Simulation summary

C10H9BrN2O in P-1
functional: rVV10
cell volume per atom: 10.1 Å3/atom